With ωB97M-V//ωB97X-D3(BJ), we obtain for the gas-phase dissociation HfEt(NMe2)3⁺ (rearranged) → HfEt(NMe2)2 + NMe2⁺ (rearranged) (remark: not checked against measurements) a 0 K dissociation energy of 2.88 eV.

Calculations on the gas-phase dissociation GaMe2(iPr-amd)⁻ → GaMe2⁻ + iPr-amd (iPr-amd: N,N'-diisopropylacetamidinato) with ωB97M-V//ωB97X-D3(BJ) (remark: not checked against measurements; the ion is at best metastable; a dipole-bound anion wouldn't show in this basis) yield a 0 K dissociation energy of 2.44 eV.

Calculations on the gas-phase dissociation LaCl2(OEt)⁻ → LaCl2 + OEt⁻ with ωB97M-V//ωB97X-D3(BJ) (remark: not checked against measurements) yield a 0 K dissociation energy of 4.39 eV.

With ωB97M-V//ωB97X-D3(BJ), we obtain for the gas-phase dissociation CoCp(CO)(SMe2)⁻ (in loosely held pieces) → CoCp(CO)⁻ + Me2S (remark: not checked against measurements; the double hybrid and the other functionals disagree; spin-contaminated) a 0 K dissociation energy of 0.35 eV.

With ωB97M-V//ωB97X-D3(BJ), we obtain for the gas-phase dissociation Te(NEt2)(OH)⁺ → Te(OH) + NEt2⁺ (rearranged) (remark: not checked against measurements; the ion is at best metastable) a 0 K dissociation energy of -0.34 eV.

With ωB97M-V//ωB97X-D3(BJ), we obtain for the gas-phase dissociation CoCp(CO)(py)⁻ → CoCp(py)⁻ + CO (py: pyridine) (remark: not checked against measurements; spin-contaminated) a 0 K dissociation energy of 0.94 eV.

Calculations on the gas-phase dissociation PdMe2(PMe3)⁻ → PdMe(PMe3) + CH3⁻ with ωB97M-V//ωB97X-D3(BJ) (remark: not checked against measurements) yield a 0 K dissociation energy of 2.17 eV.

With ωB97M-V//ωB97X-D3(BJ), we obtain for the gas-phase dissociation PdMe2(PMe3)⁺ (rearranged) → PdMe(PMe3) + CH3⁺ (remark: not checked against measurements) a 0 K dissociation energy of 6.21 eV.

With ωB97M-V//ωB97X-D3(BJ), we obtain for SbH2(NiPr2)⁺ → SbH2⁺ + NiPr2 (gas phase) (remark: not checked against measurements; the ion is at best metastable) a 0 K dissociation energy of 3.38 eV.

With ωB97M-V//ωB97X-D3(BJ), we obtain for the gas-phase dissociation SeMe(NiPr2)⁻ (in loosely held pieces) → Se(NiPr2)⁻ + CH3 (remark: not checked against measurements) a 0 K dissociation energy of 1.02 eV.

Calculations on the gas-phase dissociation PdCpH⁻ → PdCp⁻ (rearranged) + H with ωB97M-V//ωB97X-D3(BJ) (remark: not checked against measurements) yield a 0 K dissociation energy of 2.70 eV.

Calculations on the gas-phase dissociation ZnMe(NiPr2)⁺ → ZnMe + NiPr2⁺ (rearranged) with ωB97M-V//ωB97X-D3(BJ) (remark: not checked against measurements) yield a 0 K dissociation energy of 0.65 eV.

With ωB97M-V//ωB97X-D3(BJ), we obtain for the gas-phase dissociation SiCl3(hmds)⁺ → SiCl2(hmds) + Cl⁺ (hmds: bis(trimethylsilyl)amido) (remark: not checked against measurements) a 0 K dissociation energy of 8.96 eV.

With ωB97M-V//ωB97X-D3(BJ), we obtain for the gas-phase dissociation BCl2(iPr-amd)⁻ → BCl(iPr-amd)⁻ + Cl (iPr-amd: N,N'-diisopropylacetamidinato) (remark: not checked against measurements) a 0 K dissociation energy of 4.03 eV.

With ωB97M-V//ωB97X-D3(BJ), we obtain for the gas-phase dissociation SiMe2(SMe)⁺ → SiMe2 + SMe⁺ (rearranged) (remark: not checked against measurements) a 0 K dissociation energy of 4.51 eV.

Calculations on the gas-phase dissociation MnCp(CO)2(N2)⁻ (in loosely held pieces) → Mn(CO)2(N2)⁻ + Cp with ωB97M-V//ωB97X-D3(BJ) (remark: not checked against measurements; the double hybrid and the other functionals disagree; a ground state's spin is unsure; spin-contaminated) yield a 0 K dissociation energy of 3.85 eV.

Calculations on the gas-phase dissociation Pt(MeCp)HMe2⁻ (rearranged) → PtHMe2 + MeCp⁻ with ωB97M-V//ωB97X-D3(BJ) (remark: not checked against measurements) yield a 0 K dissociation energy of 1.87 eV.

Calculations on the gas-phase dissociation Sc(NHMe)3⁻ → Sc(NHMe)2 + NHMe⁻ with ωB97M-V//ωB97X-D3(BJ) (remark: not checked against measurements; the ion is at best metastable) yield a 0 K dissociation energy of 3.62 eV.

With ωB97M-V//ωB97X-D3(BJ), we obtain for the gas-phase dissociation Pd(OH)(Me-amd)⁺ → Pd(Me-amd) + OH⁺ (Me-amd: N,N'-dimethylacetamidinato) (remark: not checked against measurements) a 0 K dissociation energy of 8.25 eV.